Cs3InS3 (space group C2/m) was studied in r²SCAN+rVV10, where its computed minimum direct band gap equals 2.86 eV.
Within HSE06, CsK2AgO (space group P4/mmm) is found to have a computed minimum direct band gap of 1.10 eV, a computed Eg (with SOC) of 0.89 eV and a computed lowest direct energy gap with spin–orbit effects of 1.09 eV.
Li2IrO4 (space group C2/m) was studied in HSE06, where its computed minimum direct band gap equals 1.09 eV.
Within HSE06, AmOS (space group Cmce) is found to have a computed minimum direct band gap of 2.12 eV.